DFT results

crystal, space group, case, theory, EA [eV]
(112̄0) sodium bismuth disulfide surface, R3̄m, film 6.0 angstroms in thickness, PBEsol, 4.00